Simulation summary

[DFT (PBEsol)] Hf₂KLaO₆ (#225), at 8 GPa: enthalpy relative to the Amm2 phase = 99.78 meV per atom